compound; theory; field at which electrons ionise 10⁴ times per cm [MV/cm]
20 µm of 3C-AlGa3N4, doped to 9e15 cm⁻³; PBE bands corrected to HSE06 with PBE electron-phonon scattering, in an energy-diffusion equation; 3.56